Calculated properties

tetragonal RhCuAl₄ (P4/mmm, #123) / WC (remark: doubtful: it includes the strain energy of another functional's geometry) / ΔEf -0.36 eV/atom
rhombohedral Y₂Sc₂GaN₅ (R3m, #160) / GGA-PBE (remark: doubtful: it includes the strain energy of another functional's geometry) / ΔEf -1.39 eV/atom
tetragonal SrTlV₂F₁₁ (I4/m, #87) / PBE+U / ΔEf -2.99 eV/atom
hexagonal RuAsI (P6̄m2, #187) / PET-OMat-S (machine-learned potential) (remark: doubtful: it includes the strain energy of another functional's geometry) / ΔEf 0.26 eV/atom